Computed values

amorphous oxide with a metal composition of In:Ga:Zn = 1:3:6, Zn atom (bonded to 3 O and 1 H; to 3 O without the defect; 1.79 Å from the defect) at an O vacancy with one H 2.9 Å away (charge -1; as H on metal; the missing O was bonded to 1 Ga and 3 Zn; the metals nearest to the vacant site are Zn at 1.7 Å, Ga at 1.7 Å, Zn at 1.7 Å, Zn at 2.6 Å and Zn at 2.9 Å)
functional: LAK on r2SCAN geometries
remark: such values missed their lab check; a learned potential made the glass; metals trap two of the electrons, and in HSE06 such forms are almost never as stable as charge +1
C_Q(⁶⁷Zn): -31.4 MHz

amorphous In-Zn-O with In:Zn = 1:1, Zn atom (bonded to 4 O; to 3 O without the defect; 3.52 Å from the defect) at interstitial H (charge -1; as a hydroxyl; nearest metals Zn at 2.4 Å, Zn at 2.5 Å, Zn at 2.6 Å, Zn at 2.8 Å and In at 3.3 Å)
functional: r2SCAN
remark: such values missed their lab check; a learned potential made the glass; it may ionize in a larger cell; metals trap two of the electrons, and in HSE06 such forms are almost never as stable as charge +1
C_Q(⁶⁷Zn): 34.9 MHz
electric field gradient asymmetry parameter: 0.48

amorphous In-Zn-O with In:Zn = 1:3, Zn atom (bonded to 4 O; 2.81 Å from the defect) at an O vacancy holding two H (charge 0; as two H on metals; the missing O was bonded to 3 In and 1 Zn; nearest metals In at 1.7 Å, Zn at 2.3 Å, In at 2.4 Å, In at 2.7 Å and In at 3.6 Å)
functional: r2SCAN
remark: such values missed their lab check; a learned potential made the glass
C_Q(⁶⁷Zn): 32.3 MHz
electric field gradient asymmetry parameter: 0.26

amorphous Ga-Zn-O with Ga:Zn = 1:5, Zn atom (bonded to 4 O; 2.85 Å from the defect) at an O vacancy holding two H (charge 0; as two H on metals; the missing O was bonded to 4 Zn; nearest metals Zn at 2.0 Å, Zn at 2.1 Å, Zn at 2.4 Å, Zn at 2.8 Å and Zn at 2.9 Å)
functional: r2SCAN
remark: such values missed their lab check; a learned potential made the glass; includes a lasting rearrangement of the glass
C_Q(⁶⁷Zn): -21.1 MHz
electric field gradient asymmetry parameter: 0.42

amorphous oxide with a metal composition of In:Ga:Zn = 2:1:3, Zn atom (neighbours O at 1.93, 1.94, 1.98 and 2.43 Å; nearest metal Zn at 2.92 Å; 3.85 Å from the defect) at an O vacancy (charge +2; the missing O was bonded to 3 In and 1 Zn; nearest metals Zn at 2.1 Å, In at 2.2 Å, In at 2.4 Å, In at 2.6 Å and In at 3.5 Å)
functional: HSE06 on r2SCAN geometries
remark: such values missed their lab check; a learned potential made the glass; includes a lasting rearrangement of the glass
C_Q(⁶⁷Zn): 40.6 MHz
electric field gradient asymmetry parameter: 0.17

amorphous Ga-Zn-O with Ga:Zn = 1:2, Zn atom (bonded to 4 O; 3.09 Å from the defect) at an O vacancy (charge 0; the missing O was bonded to 4 Zn; nearest metals Zn at 1.5 Å, Zn at 1.6 Å, Zn at 1.9 Å, Zn at 2.2 Å and Zn at 3.1 Å)
functional: HSE06 on r2SCAN geometries
remark: such values missed their lab check; a learned potential made the glass
C_Q(⁶⁷Zn): 32.8 MHz

amorphous In-Zn oxide (In:Zn = 1:2), Zn atom (bonded to 4 O; 3.90 Å from the defect) at an O vacancy (charge 0; the missing O was bonded to 1 In and 2 Zn; nearest metals Zn at 1.6 Å, Zn at 1.6 Å, In at 1.9 Å, Zn at 3.3 Å and Zn at 3.4 Å)
functional: r2SCAN
remark: such values missed their lab check; a learned potential made the glass
C_Q(⁶⁷Zn): -6.7 MHz
electric field gradient asymmetry parameter: 0.84

amorphous In-Zn-O with In:Zn = 2:1, Zn atom (bonded to 4 O at 1.94 to 2.06 Å), defect-free, quenched sample 8
functional: r2SCAN with semicore states
remark: such values missed their lab check; a learned potential made the glass; the sign means little, as η is near 1
C_Q(⁶⁷Zn): 16.8 MHz

amorphous Ga-Zn-O with Ga:Zn = 1:1, Zn atom (bonded to 5 O at 1.98 to 2.23 Å), defect-free, quenched sample 3
functional: LAK on r2SCAN geometries
remark: such values missed their lab check; a learned potential made the glass; the sign means little, as η is near 1
C_Q(⁶⁷Zn): -9.7 MHz

amorphous oxide with a metal composition of In:Ga:Zn = 1:1:4, Zn atom (bonded to 4 O at 1.90 to 1.99 Å), defect-free, quenched sample 6
functional: r2SCAN with semicore states
remark: such values missed their lab check; a learned potential made the glass; the sign means little, as η is near 1
C_Q(⁶⁷Zn): -14.4 MHz

amorphous Ga-Zn-O with Ga:Zn = 5:1, Zn atom (with a share of the trapped electrons; neighbours O at 1.95, 2.08 and 2.39 Å; nearest metal Ga at 2.36 Å; 2.25 Å from the defect) at interstitial H (charge -1; as a hydroxyl; nearest metals Zn at 2.2 Å, Ga at 2.6 Å, Ga at 2.7 Å, Ga at 2.8 Å and Ga at 2.9 Å)
functional: r2SCAN
remark: such values missed their lab check; a learned potential made the glass; metals trap two of the electrons; includes a lasting rearrangement of the glass; the sign means little, as η is near 1
C_Q(⁶⁷Zn): 33.8 MHz
electric field gradient asymmetry parameter: 0.95

amorphous oxide with a metal composition of In:Ga:Zn = 1:1:2, Zn atom (bonded to 4 O; 3.38 Å from the defect) at an O vacancy holding one H (charge +1; as H on metal; the missing O was bonded to 1 Ga and 2 Zn; nearest metals Ga at 1.9 Å, Zn at 1.9 Å, Zn at 2.5 Å, Ga at 3.3 Å and Zn at 3.4 Å)
functional: r2SCAN
remark: such values missed their lab check; a learned potential made the glass
C_Q(⁶⁷Zn): 33.4 MHz
electric field gradient asymmetry parameter: 0.49

amorphous InGaZnO4 (a-InGaZnO4), Zn atom (bonded to 4 O; 2.34 Å from the defect) at an O vacancy with one H 2.3 Å away (charge -1; as H on metal; the missing O was bonded to 1 In and 2 Ga; the metals nearest to the vacant site are Ga at 1.5 Å, Zn at 1.6 Å, Zn at 2.3 Å, Ga at 2.5 Å and Ga at 3.0 Å)
functional: HSE06 on r2SCAN geometries
remark: such values missed their lab check; a learned potential made the glass; metals trap two of the electrons, and in HSE06 such forms are almost never as stable as charge +1; the sign means little, as η is near 1
C_Q(⁶⁷Zn): 30.1 MHz

amorphous In-Zn oxide (In:Zn = 1:5), Zn atom (bonded to 4 O at 1.94 to 2.15 Å), defect-free, quenched sample 5
functional: r2SCAN with semicore states
remark: such values missed their lab check; a learned potential made the glass
C_Q(⁶⁷Zn): -27.1 MHz

amorphous In-Ga-Zn oxide (In:Ga:Zn = 5:1:6), Zn atom (bonded to 4 O; 3.13 Å from the defect) at interstitial H (charge +1; as a hydroxyl; nearest metals Zn at 2.4 Å, In at 2.5 Å, In at 2.6 Å, In at 2.7 Å and In at 3.0 Å)
functional: HSE06 on r2SCAN geometries
remark: such values missed their lab check; a learned potential made the glass; the structure isn't a minimum in HSE06
C_Q(⁶⁷Zn): 14.2 MHz

amorphous oxide with a metal composition of In:Ga:Zn = 3:1:2, Zn atom (neighbours O at 1.91, 1.92, 2.00 and 2.03 Å; nearest metal Ga at 2.77 Å; 3.78 Å from the defect) at interstitial H (charge +1; as a hydroxyl; nearest metals Ga at 2.3 Å, In at 2.7 Å, In at 2.7 Å, In at 2.9 Å and In at 2.9 Å)
functional: r2SCAN
remark: such values missed their lab check; a learned potential made the glass; includes a lasting rearrangement of the glass; the sign means little, as η is near 1
C_Q(⁶⁷Zn): -22.5 MHz
electric field gradient asymmetry parameter: 0.98

amorphous oxide with a metal composition of In:Ga:Zn = 3:2:1, Zn atom (bonded to 4 O at 1.89 to 2.14 Å), defect-free, quenched sample 3
functional: LAK on r2SCAN geometries
remark: such values missed their lab check; a learned potential made the glass
C_Q(⁶⁷Zn): 27.6 MHz